Ag3Cu (space group P4/nmm, tetragonal), neutral Cu-site vacancy, Cu-rich environment, 32 atoms per supercell by PET-OMat-S (machine-learned potential) => E_form 0.55 eV